Calculated properties

| Crystal | System | Method | Remark | Result |
|---|---|---|---|---|
| an N vacancy near the interface of Si3N4 on GaN(1-100) | 3.4 Å into the GaN from interface 2, at a site bonded to 4 Ga | HSE06 | one site in one model; this method missed its lab check | ε_vert(+1→0) − E_VBM(GaN) 3.59 eV; reorganization energy in the final charge state, q = +1 → 0 0.74 eV; ε_vert(0→+1) − E_VBM(GaN) 2.05 eV; reorganization energy in the final charge state, q = 0 → +1 0.80 eV; ΔQ between the relaxed geometries of charge states +1 and 0 3.2 amu^½ Å |
| missing N atom near the interface of a HfO₂ film on GaN(0001) | 1.5 Å into the GaN from interface 1, the Ga face, (0001), of GaN against HfO2, at a site bonded to 4 Ga | HSE06 | one site in one model; one charge is only metastable; not converged with the cell's size; this method missed its lab check; includes rebonding | ε_vert(-2→-3) − E_VBM(GaN) 4.33 eV; reorganization energy in the final charge state, q = -2 → -3 0.58 eV; ε_vert(-3→-2) − E_VBM(GaN) 2.88 eV; reorganization energy in the final charge state, q = -3 → -2 0.88 eV; ΔQ between the relaxed geometries of charge states -2 and -3 11.2 amu^½ Å |
| vacant N site close to the coherent, pseudomorphic Al₀.₅Ga₀.₅N/GaN(0001) interface | 4.1 Å into the Al0.5Ga0.5N from interface 2, the N face, (000-1), of GaN against Al0.5Ga0.5N, at a site bonded to 2 Al + 2 Ga | HSE06 | one site in one model; this method missed its lab check | ε_vert(+1→0) − E_VBM(GaN) 3.74 eV; reorganization energy in the final charge state, q = +1 → 0 0.63 eV; ε_vert(0→+1) − E_VBM(GaN) 2.32 eV; reorganization energy in the final charge state, q = 0 → +1 0.79 eV; ΔQ between the relaxed geometries of charge states +1 and 0 2.6 amu^½ Å |